{"compound": "tetragonal Nb5SiAs2", "space_group": "I4/mcm", "method": "GGA-PBEsol", "remark": "without LO-TO splitting", "highest optical phonon frequency at Γ [cm-1]": 409}
{"compound": "rhombohedral CaNbO3 (calcium niobium oxide)", "space_group": "R3c", "method": "MACE-MPA-0 (machine-learned potential)", "remark": "without LO-TO splitting", "highest optical phonon frequency at Γ [cm-1]": 606}
{"compound": "monoclinic HfSn2S4Se2", "space_group": "C2/m", "method": "PET-OMat-S+D3(BJ) (machine-learned potential)", "remark": "without LO-TO splitting", "highest optical phonon frequency at Γ [cm-1]": 321}
{"compound": "tetragonal Ag4TeO5", "space_group": "I4/m", "method": "SevenNet-0 (machine-learned potential)", "remark": "without LO-TO splitting", "highest optical phonon frequency at Γ [cm-1]": 554}
{"compound": "tetragonal Co2ZnSi (cobalt zinc silicide)", "space_group": "P4/mmm", "method": "SevenNet-l3i5 (machine-learned potential)", "remark": "without LO-TO splitting", "highest optical phonon frequency at Γ [cm-1]": 381}
{"compound": "tetragonal LaBiO2Te", "space_group": "I4mm", "method": "GGA-PBEsol", "remark": "without LO-TO splitting", "highest optical phonon frequency at Γ [cm-1]": 410}
{"compound": "rhombohedral Zr6AlO (zirconium aluminum oxide)", "space_group": "R-3", "method": "GGA-PBEsol", "remark": "without LO-TO splitting", "highest optical phonon frequency at Γ [cm-1]": 461}
{"compound": "orthorhombic ScNbCo2Sb2 (scandium niobium cobalt antimonide)", "space_group": "Pmn21", "method": "PET-OMat-S (machine-learned potential)", "remark": "without LO-TO splitting", "highest optical phonon frequency at Γ [cm-1]": 282}
{"compound": "trigonal GaTeSiAs", "space_group": "P3m1", "method": "rev-vdW-DF2", "remark": "without LO-TO splitting", "highest optical phonon frequency at Γ [cm-1]": 415}
{"compound": "Ni2CuAl", "space_group": "Pmmm", "method": "GGA-PBEsol", "remark": "without LO-TO splitting", "highest optical phonon frequency at Γ [cm-1]": 335}
{"compound": "tetragonal intermetallic Ti3Pd4", "space_group": "I4/mmm", "method": "GGA-PBEsol", "remark": "without LO-TO splitting", "highest optical phonon frequency at Γ [cm-1]": 268}
{"compound": "Co2AgSn4", "space_group": "R-3m", "method": "GGA-PBEsol", "remark": "without LO-TO splitting", "highest optical phonon frequency at Γ [cm-1]": 213}
{"compound": "orthorhombic Ti2VSi3 (titanium vanadium silicide)", "space_group": "Amm2", "method": "PET-MAD-S 1.6 (machine-learned potential)", "remark": "without LO-TO splitting", "highest optical phonon frequency at Γ [cm-1]": 416}
{"compound": "Mo5Ag", "space_group": "C2/m", "method": "GGA-PBEsol", "remark": "without LO-TO splitting", "highest optical phonon frequency at Γ [cm-1]": 270}
{"compound": "tetragonal AlHfNbO6 (aluminum hafnium niobium oxide)", "space_group": "P42nm", "method": "GGA-PBEsol", "remark": "without LO-TO splitting", "highest optical phonon frequency at Γ [cm-1]": 816}
{"compound": "rhombohedral Cd4ZnSSe4", "space_group": "R3m", "method": "GGA-PBEsol", "remark": "without LO-TO splitting", "highest optical phonon frequency at Γ [cm-1]": 280}
{"compound": "trigonal Nb3WCN3", "space_group": "P3m1", "method": "MACE-MPA-0 (machine-learned potential)", "remark": "without LO-TO splitting", "highest optical phonon frequency at Γ [cm-1]": 539}
{"compound": "monoclinic Sc2VC2 (scandium vanadium carbide)", "space_group": "C2/c", "method": "GGA-PBEsol", "remark": "without LO-TO splitting", "highest optical phonon frequency at Γ [cm-1]": 694}
{"compound": "monoclinic intermetallic Nb2Co7", "space_group": "C2/m", "method": "GGA-PBEsol", "remark": "without LO-TO splitting", "highest optical phonon frequency at Γ [cm-1]": 413}
{"compound": "TaMnCo2", "space_group": "Fm-3m", "method": "MACE-MPA-0 (machine-learned potential)", "remark": "without LO-TO splitting", "highest optical phonon frequency at Γ [cm-1]": 217}
{"compound": "tetragonal intermetallic CuGaAl", "space_group": "P4/nmm", "method": "PET-OMat-S (machine-learned potential)", "remark": "without LO-TO splitting", "highest optical phonon frequency at Γ [cm-1]": 295}
{"compound": "tetragonal Ag4Si (silver silicide)", "space_group": "P-421c", "method": "SCC-DFTB (tight binding)", "remark": "without LO-TO splitting", "highest optical phonon frequency at Γ [cm-1]": 228}
{"compound": "monoclinic Sr2Sn3O8 (strontium tin oxide)", "space_group": "C2/m", "method": "GGA-PBEsol", "remark": "without LO-TO splitting", "highest optical phonon frequency at Γ [cm-1]": 595}
{"compound": "MgTi5N6", "space_group": "C2/m", "method": "SevenNet-0 (machine-learned potential)", "remark": "without LO-TO splitting", "highest optical phonon frequency at Γ [cm-1]": 546}
{"compound": "monoclinic K2Li2ThS4 (potassium lithium thorium sulfide)", "space_group": "C2/m", "method": "PET-MAD-S 1.6 (machine-learned potential)", "remark": "without LO-TO splitting", "highest optical phonon frequency at Γ [cm-1]": 403}
{"compound": "monoclinic Hf3V2S10 (hafnium vanadium sulfide)", "space_group": "C2/m", "method": "rVV10", "remark": "without LO-TO splitting", "highest optical phonon frequency at Γ [cm-1]": 360}
{"compound": "tetragonal intermetallic Mg7InSn2", "space_group": "I4/mmm", "method": "PET-OMat-S (machine-learned potential)", "remark": "without LO-TO splitting", "highest optical phonon frequency at Γ [cm-1]": 247}
{"compound": "tetragonal Ti2NbC2N", "space_group": "I4mm", "method": "GGA-PBEsol", "remark": "without LO-TO splitting", "highest optical phonon frequency at Γ [cm-1]": 657}
{"compound": "tetragonal intermetallic Ni2AuIn2", "space_group": "P4/mbm", "method": "MACE-MPA-0 (machine-learned potential)", "remark": "without LO-TO splitting", "highest optical phonon frequency at Γ [cm-1]": 195}
{"compound": "orthorhombic Sc2Co2Si (scandium cobalt silicide)", "space_group": "Immm", "method": "MACE-MPA-0 (machine-learned potential)", "remark": "without LO-TO splitting", "highest optical phonon frequency at Γ [cm-1]": 326}
{"compound": "tetragonal Zr4CuAs (zirconium copper arsenide)", "space_group": "P4/mcc", "method": "MACE-MPA-0 (machine-learned potential)", "remark": "without LO-TO splitting", "highest optical phonon frequency at Γ [cm-1]": 201}
{"compound": "Ba2CaCu2ZnO6", "space_group": "P4/mmm", "method": "SevenNet-l3i5 (machine-learned potential)", "remark": "without LO-TO splitting", "highest optical phonon frequency at Γ [cm-1]": 771}